DFT results

1. cubic diamond (C), Ni_{C} defect, charge +1, spin 1/2, about C2v symmetry: PBEsol on HSE06 geometries total carbon spin population 0.70 electrons, total nickel spin population 0.30 electrons